aminated (001) surface of monoclinic HfO2 with 3.8 bridging NH2 and 3.8 bridging OH groups per nm², O atom (in CHO2; bonded to C, and to 2 Hf of the surface) of reacted HCOOH (split into CHO2 (on Hf) and H (on N)), surface coverage 0.95 nm⁻²
functional: r2SCAN ΔSCF on r2SCAN+rVV10 geometries
remark: its lab check passed, but had no case like this; the surface is metastable, as it has a lower form; other products may be lower
BE(O 1s) relative to E_vac of the surface prior to adsorption (single-line experimental calibration): 537.16 eV
XPS chemical shift of O 1s from the substrate component: 2.45 eV
O 1s core-level shift excluding final-state screening, relative to the same line of the substrate: 1.47 eV
screening component of the substrate-referenced oxygen 1s binding-energy shift: 0.98 eV

hydroxyl-covered wurtzite-type ZnO(0001) bearing 5.6 bridge-bonded OH groups per square nanometer, surface O atom (bonded to H and Zn, and to Zn of the adsorbate; donating an H bond to O; 0.6 Å above the adsorbate-free surface's top heavy atom) beside the adsorbed product of the step O-ZnEt* + H2O2 → O-Zn(OEt)* + H2O (earlier: ZnEt2 binds at O-H and loses Et as C2H6), surface coverage 0.92 nm⁻²
functional: r2SCAN ΔSCF on r2SCAN+rVV10 geometries
remark: its lab check passed, but had no case like this; the slab has an unscreened polarization field; the slab's own field lowers the top's lines by roughly 0.2 eV against the substrate's; the product may have lower forms
BE(O 1s) relative to E_vac of the surface prior to adsorption (single-line experimental calibration): 534.35 eV
XPS chemical shift of O 1s from the substrate component: 1.08 eV
O 1s core-level shift excluding final-state screening, relative to the same line of the substrate: -0.04 eV